Relaxed structures from a DFT study of S on C's site at the Si core of the Frank partial of vacancy type in SiC (P63mc)

They can include metastable forms and reference structures, such as a clean host or a free molecule. Learned potentials proposed many of the starting structures, and made any amorphous part.

The defect in the dipole's cell (C359SSi360, charge -2), relaxed in r2SCAN:
720
Lattice="15.9459 -19.0004 0.0069 16.0182 19.0004 0.1043 0 0 12.3107" pbc="T T T"
C 21.252 -8.997 0.05
C 14.193 -6.488 0.044
Si 24.799 -8.035 0.068
C 19.476 -6.55 0.06
Si 15.979 -5.928 0.057
Si 21.23 -5.867 0.064
C 16.024 -4.059 0.084
C 21.238 -4.008 0.074
C 10.707 -3.708 0.059
Si 17.789 -3.434 0.082
Si 12.546 -3.335 0.088
C 17.858 -1.565 0.101
Si 16.124 -0.932 0.121
Si 21.312 -0.894 0.079
C 16.101 0.932 0.136
C 21.209 0.92 0.102
Si 19.508 1.545 0.115
C 8.986 2.866 0.113
C 14.284 3.412 0.138
C 19.479 3.421 0.107
Si 10.731 3.748 0.141
Si 21.25 3.966 0.098
Si 16.028 4.056 0.12
C 10.688 5.608 0.107
Si 7.12 5.748 0.064
C 21.275 5.842 0.091
C 16.007 5.932 0.103
Si 12.458 6.378 0.106
Si 17.773 6.567 0.094
C 7.129 7.655 0.064
C 12.469 8.257 0.091
C 17.768 8.462 0.083
Si 10.661 8.687 0.084
Si 15.994 9.077 0.084
C 10.664 10.568 0.07
C 12.685 -1.51 0.161
Si 10.976 -0.868 0.217
Si 14.376 1.552 0.171
C 11.035 0.92 0.274
Si 9.218 1.024 0.386
Si 6.357 0.229 1.225
C 7.999 -3.32 1.408
Si 4.462 -2.307 1.429
C 4.5 -0.358 1.357
C 16.8 -16.75 1.491
C 18.626 -14.198 1.527
C 13.248 -14.03 1.522
Si 15.041 -13.484 1.527
C 15.048 -11.567 1.549
C 9.733 -11.104 1.53
Si 13.287 -10.824 1.544
C 7.946 -8.39 1.509
Si 11.514 -8.149 1.543
C 6.166 -5.677 1.482
Si 7.971 -5.228 1.466
C 2.635 -2.903 1.46
Si 0.812 0.325 1.454
C 6.353 2.286 1.481
Si 2.673 2.879 1.481
Si 20.411 -13.517 1.55
C 20.405 -11.588 1.575
Si 18.61 -10.995 1.563
C 18.598 -9.097 1.578
C 13.267 -8.93 1.557
C 23.925 -8.746 1.604
Si 16.829 -8.456 1.574
Si 22.117 -8.305 1.594
C 16.84 -6.568 1.594
C 22.113 -6.44 1.603
C 11.518 -6.265 1.556
Si 18.606 -5.935 1.601
Si 13.337 -5.831 1.585
Si 23.861 -5.709 1.607
C 18.637 -4.066 1.619
C 13.393 -3.982 1.623
C 23.829 -3.891 1.611
Si 15.178 -3.416 1.627
Si 20.388 -3.401 1.617
Si 9.816 -3.012 1.602
Si 25.489 -2.967 1.61
C 29.126 -2.936 1.603
C 20.471 -1.547 1.629
Si 24.056 -1.212 1.616
Si 18.715 -0.931 1.641
C 30.935 -0.304 1.587
S 25.347 0.503 1.615
Si 27.487 0.541 1.606
Si 22.208 1.448 1.639
C 27.405 2.522 1.613
Si 29.217 3.042 1.611
Si 8.037 3.309 1.628
C 22.093 3.334 1.633
Si 23.873 3.768 1.623
Si 18.638 4.05 1.645
C 8.031 5.22 1.615
C 23.934 5.633 1.623
C 13.369 5.844 1.648
C 18.637 5.931 1.634
Si 25.753 5.989 1.626
Si 9.778 6.101 1.639
Si 15.126 6.537 1.64
Si 20.419 6.497 1.627
C 9.799 7.984 1.625
Si 7.984 8.377 1.605
C 15.123 8.425 1.626
C 20.417 8.386 1.619
Si 23.994 8.714 1.621
Si 13.33 8.945 1.627
Si 18.658 9.072 1.619
C 13.32 10.845 1.613
C 18.643 10.974 1.608
Si 11.511 11.307 1.608
Si 22.204 11.409 1.606
Si 16.861 11.632 1.609
C 11.497 13.224 1.603
C 16.846 13.554 1.597
Si 13.223 14.091 1.601
Si 18.643 14.172 1.587
Si 14.989 16.757 1.586
C 15.268 -1.553 1.662
Si 13.544 -0.913 1.696
C 13.554 0.928 1.724
C 18.651 0.928 1.653
Si 16.935 1.562 1.671
C 11.673 3.324 1.69
C 16.883 3.441 1.659
Si 13.406 3.992 1.675
C 9.947 -1.179 1.786
Si 11.82 1.509 1.786
C 8.761 -0.07 2.036
C 7.284 -0.563 2.608
Si 7.182 -2.513 2.902
Si 3.576 0.305 2.932
C 14.067 -16.689 3.043
Si 15.891 -16.096 3.038
Si 8.848 -7.854 3.047
C 8.833 -5.952 3.023
Si 5.315 -4.951 3.014
C 5.349 -3.005 2.977
C 1.738 -0.324 2.981
C 3.596 2.238 3.011
Si 5.409 2.908 3.03
C 15.925 -14.17 3.061
Si 17.72 -13.555 3.07
Si 12.384 -13.301 3.065
C 17.722 -11.636 3.096
C 12.388 -11.384 3.08
Si 15.945 -10.968 3.092
Si 21.266 -10.884 3.122
Si 10.637 -10.574 3.07
C 15.937 -9.073 3.108
C 21.252 -8.997 3.128
C 10.602 -8.679 3.076
Si 14.178 -8.366 3.101
Si 19.472 -8.434 3.123
Si 24.799 -8.035 3.145
C 14.193 -6.488 3.122
C 19.476 -6.55 3.138
C 24.8 -6.166 3.145
Si 15.979 -5.928 3.135
Si 21.23 -5.867 3.144
Si 10.66 -5.573 3.094
Si 26.521 -5.251 3.149
C 10.707 -3.708 3.137
C 26.494 -3.317 3.149
Si 28.184 -2.331 3.146
Si 30.026 0.354 3.149
C 5.388 4.872 3.082
Si 7.12 5.748 3.142
C 7.129 7.655 3.141
C 10.664 10.568 3.148
C 21.305 10.843 3.147
Si 19.541 11.582 3.144
C 14.152 13.495 3.142
C 19.531 13.504 3.129
Si 15.934 14.188 3.135
C 15.915 16.116 3.125
Si 17.738 16.751 3.105
C 16.024 -4.059 3.162
C 21.238 -4.008 3.156
Si 17.789 -3.434 3.162
Si 12.546 -3.335 3.166
Si 22.972 -3.33 3.168
C 17.859 -1.565 3.182
C 12.685 -1.51 3.239
C 23.107 -1.442 3.186
Si 16.124 -0.932 3.2
Si 21.312 -0.894 3.179
C 28.16 -0.275 3.166
C 16.101 0.932 3.218
C 21.21 0.92 3.179
Si 19.51 1.545 3.185
C 8.986 2.866 3.191
C 24.699 3.115 3.188
Si 26.536 3.306 3.172
C 14.284 3.412 3.216
C 19.48 3.421 3.182
Si 10.731 3.748 3.219
Si 21.251 3.965 3.171
Si 16.028 4.056 3.198
C 26.609 5.241 3.161
C 10.688 5.608 3.185
C 21.275 5.841 3.164
C 16.007 5.932 3.181
Si 23.076 6.316 3.161
Si 12.458 6.378 3.184
Si 17.773 6.567 3.172
C 23.077 8.199 3.159
C 12.469 8.257 3.168
C 17.768 8.463 3.16
Si 10.661 8.687 3.162
Si 21.323 8.947 3.156
Si 15.994 9.077 3.162
C 15.976 10.982 3.15
Si 14.177 11.555 3.15
Si 10.977 -0.868 3.295
Si 14.376 1.552 3.251
C 11.035 0.92 3.351
Si 24.217 1.342 3.439
Si 9.218 1.024 3.464
Si 6.357 0.229 4.303
C 4.5 -0.358 4.436
Si 7.971 -5.228 4.544
C 7.999 -3.32 4.485
C 2.635 -2.904 4.539
Si 4.462 -2.307 4.507
Si 0.81 0.324 4.537
C 16.798 -16.752 4.57
C 18.625 -14.199 4.605
C 13.242 -14.037 4.599
Si 15.036 -13.489 4.604
Si 20.41 -13.517 4.628
C 15.047 -11.569 4.626
C 9.735 -11.099 4.607
Si 18.61 -10.996 4.641
Si 13.288 -10.823 4.621
C 13.267 -8.929 4.634
C 7.946 -8.389 4.586
Si 11.513 -8.149 4.62
C 11.518 -6.265 4.633
C 6.166 -5.677 4.56
C 6.353 2.286 4.559
Si 2.672 2.878 4.559
C 20.405 -11.588 4.652
C 18.598 -9.097 4.656
C 23.926 -8.746 4.681
Si 16.829 -8.456 4.652
Si 22.118 -8.304 4.672
C 16.84 -6.568 4.672
C 22.116 -6.44 4.681
Si 18.606 -5.935 4.679
Si 13.337 -5.831 4.662
Si 23.866 -5.71 4.687
C 18.637 -4.066 4.697
C 13.393 -3.982 4.7
C 23.842 -3.898 4.693
Si 15.178 -3.416 4.705
Si 20.387 -3.401 4.7
Si 9.817 -3.012 4.679
Si 25.483 -2.953 4.69
C 29.122 -2.935 4.684
C 15.267 -1.553 4.74
C 20.468 -1.549 4.715
Si 24.21 -1.074 4.713
Si 18.717 -0.929 4.723
C 30.934 -0.307 4.677
C 25.282 0.46 4.728
Si 27.181 0.54 4.689
C 18.661 0.93 4.733
Si 22.155 1.495 4.721
C 27.38 2.52 4.695
Si 29.194 3.024 4.69
Si 8.038 3.309 4.705
C 16.885 3.441 4.737
C 22.084 3.368 4.718
Si 23.874 3.807 4.726
Si 18.641 4.049 4.724
C 8.031 5.22 4.692
C 23.932 5.659 4.708
C 13.369 5.844 4.726
C 18.638 5.93 4.712
Si 25.756 5.996 4.705
Si 9.778 6.101 4.717
Si 15.126 6.537 4.718
Si 20.42 6.495 4.705
C 9.799 7.984 4.703
Si 7.984 8.377 4.683
C 15.123 8.425 4.704
C 20.418 8.386 4.696
Si 23.994 8.715 4.698
Si 13.33 8.945 4.704
Si 18.659 9.071 4.697
C 13.319 10.845 4.691
C 18.644 10.974 4.686
Si 11.511 11.308 4.686
Si 22.204 11.41 4.684
Si 16.861 11.632 4.687
C 11.496 13.223 4.681
C 16.846 13.554 4.675
Si 13.221 14.093 4.681
Si 18.643 14.171 4.665
Si 14.985 16.755 4.667
Si 13.544 -0.913 4.774
C 13.554 0.928 4.802
Si 16.941 1.562 4.751
C 11.673 3.324 4.768
Si 13.406 3.992 4.752
C 9.947 -1.179 4.864
Si 11.82 1.509 4.864
C 8.762 -0.071 5.114
C 7.284 -0.564 5.685
Si 7.182 -2.513 5.98
Si 3.575 0.304 6.011
C 14.054 -16.692 6.118
Si 15.88 -16.099 6.114
C 15.922 -14.172 6.139
Si 17.717 -13.556 6.148
Si 12.387 -13.297 6.142
Si 10.639 -10.573 6.148
Si 8.848 -7.853 6.124
C 8.833 -5.951 6.1
Si 5.315 -4.951 6.092
C 5.35 -3.005 6.054
C 1.736 -0.326 6.06
C 3.595 2.237 6.089
Si 5.409 2.907 6.108
C 17.721 -11.637 6.174
C 12.391 -11.38 6.158
Si 15.945 -10.969 6.169
Si 21.266 -10.884 6.199
C 15.936 -9.073 6.185
C 21.253 -8.998 6.206
C 10.602 -8.677 6.153
Si 14.178 -8.365 6.179
Si 19.473 -8.433 6.2
Si 24.8 -8.036 6.223
C 14.193 -6.487 6.199
C 19.478 -6.548 6.216
C 24.802 -6.17 6.224
Si 15.979 -5.928 6.213
Si 21.234 -5.862 6.221
Si 10.66 -5.573 6.171
Si 26.519 -5.249 6.227
C 16.024 -4.059 6.24
C 21.247 -4.003 6.232
C 10.707 -3.708 6.215
Si 17.789 -3.434 6.24
Si 12.546 -3.335 6.243
Si 22.986 -3.309 6.233
C 26.49 -3.324 6.226
Si 28.161 -2.319 6.221
C 23.14 -1.428 6.237
Si 21.342 -0.896 6.247
C 28.088 -0.271 6.214
Si 29.97 0.353 6.21
C 24.719 3.11 6.244
Si 26.541 3.322 6.238
C 5.388 4.872 6.159
C 26.614 5.256 6.241
Si 7.12 5.748 6.219
C 21.274 5.847 6.248
Si 23.074 6.327 6.244
Si 17.772 6.567 6.25
C 7.129 7.655 6.219
C 23.076 8.207 6.238
C 12.469 8.256 6.246
C 17.768 8.463 6.238
Si 10.662 8.686 6.24
Si 21.322 8.95 6.234
Si 15.994 9.078 6.24
C 10.665 10.566 6.225
C 21.305 10.845 6.224
C 15.976 10.982 6.228
Si 14.177 11.556 6.228
Si 19.541 11.583 6.222
C 14.151 13.495 6.22
C 19.532 13.504 6.206
Si 15.933 14.188 6.213
C 15.913 16.115 6.203
Si 17.736 16.75 6.183
C 17.858 -1.565 6.26
C 12.684 -1.51 6.317
Si 16.124 -0.932 6.278
C 16.104 0.932 6.295
C 21.239 0.919 6.266
Si 24.428 1.264 6.29
Si 19.526 1.543 6.269
Si 14.377 1.552 6.328
C 8.986 2.866 6.269
C 14.285 3.412 6.293
C 19.482 3.42 6.263
Si 10.731 3.748 6.296
Si 21.25 3.971 6.26
Si 16.028 4.056 6.275
C 10.688 5.607 6.262
C 16.007 5.932 6.258
Si 12.458 6.378 6.262
Si 10.976 -0.868 6.372
C 11.035 0.92 6.429
Si 9.218 1.024 6.542
Si 6.357 0.229 7.38
C 4.501 -0.358 7.513
C 16.793 -16.754 7.646
C 6.166 -5.677 7.638
Si 7.971 -5.228 7.622
C 7.999 -3.32 7.563
C 2.635 -2.904 7.616
Si 4.462 -2.308 7.584
Si 0.797 0.322 7.61
C 6.353 2.286 7.637
Si 2.669 2.877 7.637
C 18.624 -14.2 7.683
C 13.243 -14.034 7.677
Si 15.036 -13.488 7.682
Si 20.409 -13.518 7.706
C 15.048 -11.568 7.704
C 20.404 -11.588 7.73
C 9.735 -11.096 7.685
Si 18.61 -10.996 7.719
Si 13.289 -10.821 7.699
C 18.598 -9.097 7.734
C 13.267 -8.928 7.712
Si 16.829 -8.456 7.73
C 7.947 -8.386 7.664
Si 22.119 -8.304 7.749
Si 11.513 -8.148 7.698
C 16.841 -6.568 7.749
C 11.518 -6.265 7.711
Si 13.337 -5.831 7.74
C 30.908 -0.307 7.742
Si 18.643 14.171 7.742
Si 14.977 16.756 7.742
C 23.926 -8.747 7.759
C 22.117 -6.439 7.758
Si 18.608 -5.934 7.756
Si 23.865 -5.706 7.762
C 18.64 -4.065 7.774
C 13.393 -3.982 7.778
C 23.841 -3.893 7.767
Si 15.178 -3.416 7.783
Si 20.393 -3.398 7.773
Si 9.817 -3.012 7.757
Si 25.48 -2.946 7.766
C 29.115 -2.932 7.759
C 15.266 -1.553 7.817
C 20.477 -1.546 7.785
Si 24.214 -1.056 7.77
Si 18.724 -0.931 7.796
C 25.321 0.455 7.768
Si 27.194 0.527 7.763
C 18.666 0.928 7.808
Si 22.251 1.469 7.795
Si 16.944 1.562 7.826
C 27.383 2.526 7.769
Si 29.191 3.025 7.767
Si 8.037 3.309 7.783
C 11.673 3.324 7.846
C 22.101 3.349 7.789
C 16.884 3.44 7.814
Si 23.886 3.791 7.778
Si 13.406 3.992 7.83
Si 18.639 4.049 7.8
C 8.031 5.22 7.77
C 23.936 5.653 7.778
C 13.369 5.844 7.803
C 18.637 5.931 7.789
Si 25.757 5.999 7.782
Si 9.778 6.1 7.794
Si 15.126 6.537 7.795
Si 20.417 6.5 7.782
C 9.799 7.984 7.78
Si 7.984 8.377 7.76
C 15.123 8.425 7.782
C 20.416 8.389 7.774
Si 23.995 8.72 7.776
Si 13.331 8.945 7.782
Si 18.658 9.073 7.775
C 13.319 10.845 7.768
C 18.643 10.974 7.763
Si 11.511 11.308 7.764
Si 22.204 11.411 7.762
Si 16.861 11.632 7.764
C 11.496 13.222 7.758
C 16.846 13.554 7.752
Si 13.218 14.096 7.757
C 9.947 -1.179 7.941
Si 13.543 -0.913 7.852
C 13.554 0.928 7.879
Si 11.82 1.509 7.941
C 8.761 -0.071 8.191
C 7.284 -0.564 8.763
C 5.35 -3.006 9.132
Si 7.182 -2.513 9.058
C 1.735 -0.326 9.131
Si 3.575 0.304 9.085
C 14.054 -16.692 9.197
Si 15.88 -16.1 9.192
C 15.921 -14.172 9.217
Si 17.717 -13.556 9.226
Si 12.386 -13.297 9.219
C 12.391 -11.38 9.235
Si 15.945 -10.969 9.247
Si 10.639 -10.573 9.227
C 10.602 -8.677 9.232
Si 8.848 -7.853 9.203
C 8.833 -5.951 9.179
Si 10.66 -5.573 9.25
Si 5.315 -4.951 9.17
Si 24.43 1.263 9.246
C 3.595 2.237 9.165
Si 5.409 2.907 9.185
C 5.388 4.872 9.237
C 17.721 -11.637 9.252
Si 21.266 -10.884 9.277
C 15.936 -9.073 9.263
C 21.253 -8.998 9.283
Si 14.178 -8.365 9.257
Si 19.473 -8.433 9.277
Si 24.8 -8.036 9.3
C 14.193 -6.487 9.277
C 19.478 -6.548 9.293
C 24.802 -6.17 9.3
Si 15.979 -5.928 9.29
Si 21.234 -5.862 9.297
Si 26.519 -5.249 9.302
C 16.024 -4.059 9.316
C 21.247 -4.004 9.309
C 10.707 -3.708 9.293
Si 17.789 -3.434 9.315
Si 12.546 -3.335 9.321
Si 22.986 -3.309 9.302
C 26.49 -3.324 9.304
Si 28.161 -2.319 9.298
C 17.858 -1.565 9.333
C 23.14 -1.429 9.307
Si 21.342 -0.896 9.321
C 28.087 -0.271 9.303
Si 29.97 0.353 9.288
C 21.238 0.92 9.326
Si 19.525 1.544 9.341
C 8.986 2.866 9.346
C 24.717 3.11 9.307
Si 26.541 3.321 9.307
C 19.481 3.421 9.336
Si 21.25 3.972 9.319
C 26.613 5.255 9.32
C 10.688 5.607 9.34
Si 7.12 5.748 9.297
C 21.274 5.847 9.318
C 16.007 5.932 9.336
Si 23.074 6.327 9.312
Si 12.458 6.378 9.339
Si 17.773 6.567 9.327
C 7.129 7.655 9.297
C 23.076 8.207 9.314
C 12.469 8.256 9.324
C 17.768 8.463 9.316
Si 10.662 8.686 9.317
Si 21.322 8.95 9.312
Si 15.994 9.078 9.318
C 10.665 10.566 9.303
C 21.305 10.845 9.302
C 15.976 10.982 9.305
Si 14.177 11.556 9.304
Si 19.541 11.583 9.3
C 14.151 13.495 9.295
C 19.532 13.504 9.284
Si 15.933 14.187 9.289
C 15.913 16.115 9.277
Si 17.736 16.749 9.258
C 12.684 -1.51 9.394
Si 10.976 -0.868 9.45
Si 16.124 -0.932 9.353
C 16.103 0.932 9.37
Si 14.377 1.552 9.404
C 14.285 3.412 9.371
Si 10.731 3.748 9.374
Si 16.028 4.056 9.353
C 11.035 0.92 9.506
Si 9.218 1.024 9.619
Si 6.356 0.229 10.457
C 7.999 -3.32 10.641
C 4.5 -0.358 10.589
C 16.798 -16.752 10.722
C 7.946 -8.389 10.742
C 6.166 -5.677 10.715
Si 7.971 -5.227 10.7
C 2.635 -2.904 10.693
Si 4.461 -2.307 10.661
Si 0.81 0.324 10.682
C 6.353 2.286 10.714
Si 2.672 2.878 10.714
C 18.625 -14.199 10.76
C 13.242 -14.037 10.755
Si 15.036 -13.489 10.76
Si 20.41 -13.517 10.783
C 15.047 -11.569 10.782
C 20.405 -11.588 10.807
C 9.735 -11.099 10.763
Si 18.61 -10.996 10.796
Si 13.288 -10.823 10.777
C 18.598 -9.097 10.811
C 13.267 -8.929 10.79
C 23.926 -8.746 10.837
Si 16.829 -8.456 10.807
Si 22.118 -8.304 10.826
Si 11.513 -8.149 10.776
C 16.84 -6.568 10.826
C 22.116 -6.44 10.836
C 11.518 -6.265 10.789
Si 18.606 -5.935 10.833
Si 13.337 -5.831 10.818
Si 23.865 -5.71 10.837
C 23.842 -3.898 10.84
Si 20.387 -3.401 10.846
Si 9.816 -3.012 10.835
Si 25.483 -2.954 10.842
C 29.122 -2.935 10.833
Si 24.209 -1.075 10.829
C 30.933 -0.307 10.808
C 25.279 0.46 10.809
Si 27.18 0.54 10.836
C 27.38 2.52 10.844
Si 29.193 3.024 10.843
Si 23.873 3.806 10.83
C 8.031 5.22 10.848
C 23.932 5.658 10.849
Si 7.984 8.377 10.838
C 13.319 10.845 10.846
C 18.644 10.974 10.841
Si 11.511 11.308 10.841
Si 22.204 11.41 10.84
Si 16.861 11.631 10.841
C 11.496 13.223 10.836
C 16.846 13.554 10.83
Si 13.221 14.093 10.833
Si 18.643 14.171 10.82
Si 14.985 16.755 10.816
C 18.637 -4.066 10.85
C 13.393 -3.982 10.856
Si 15.178 -3.416 10.86
C 15.267 -1.553 10.894
C 20.467 -1.549 10.854
Si 13.544 -0.913 10.929
Si 18.717 -0.929 10.87
C 18.661 0.93 10.883
Si 22.146 1.497 10.869
Si 16.94 1.562 10.902
Si 8.037 3.309 10.86
C 11.673 3.324 10.923
C 16.885 3.441 10.891
C 22.082 3.369 10.86
Si 13.406 3.992 10.907
Si 18.641 4.049 10.877
C 13.369 5.844 10.881
C 18.638 5.93 10.867
Si 25.756 5.995 10.859
Si 9.778 6.101 10.872
Si 15.126 6.537 10.873
Si 20.42 6.495 10.86
C 9.799 7.984 10.858
C 15.123 8.425 10.859
C 20.418 8.386 10.852
Si 23.994 8.715 10.854
Si 13.33 8.945 10.859
Si 18.659 9.071 10.852
C 9.947 -1.179 11.019
C 13.554 0.928 10.956
Si 11.82 1.509 11.019
C 8.761 -0.07 11.269
C 7.284 -0.563 11.841
Si 7.182 -2.513 12.135
Si 24.219 1.34 12.107
Si 5.315 -4.951 12.247
C 5.349 -3.005 12.209
C 1.737 -0.324 12.21
Si 3.576 0.305 12.164
C 3.596 2.238 12.243
C 14.067 -16.689 12.272
Si 15.89 -16.096 12.268
C 15.925 -14.17 12.294
Si 17.72 -13.555 12.303
Si 12.384 -13.302 12.297
C 17.722 -11.636 12.329
C 12.388 -11.384 12.312
Si 15.945 -10.968 12.324
Si 10.637 -10.575 12.305
C 15.936 -9.073 12.34
C 10.602 -8.679 12.31
Si 14.178 -8.366 12.335
Si 8.848 -7.854 12.28
C 8.833 -5.952 12.256
Si 10.66 -5.573 12.327
Si 30.025 0.355 12.348
Si 5.409 2.908 12.263
C 5.388 4.872 12.314
Si 17.738 16.751 12.336
Si 21.266 -10.884 12.354
Si 19.472 -8.434 12.355
C 24.8 -6.166 12.38
Si 26.521 -5.251 12.381
Si 22.972 -3.33 12.367
C 26.494 -3.317 12.381
Si 28.184 -2.332 12.374
C 23.107 -1.442 12.358
C 28.159 -0.274 12.351
C 24.698 3.113 12.364
Si 26.535 3.305 12.373
C 26.609 5.24 12.4
Si 23.076 6.316 12.396
C 23.077 8.199 12.393
Si 21.323 8.947 12.39
C 21.305 10.843 12.38
C 15.976 10.981 12.383
Si 14.177 11.555 12.382
Si 19.541 11.582 12.377
C 14.152 13.495 12.373
C 19.531 13.504 12.362
Si 15.934 14.188 12.367
C 15.915 16.116 12.355
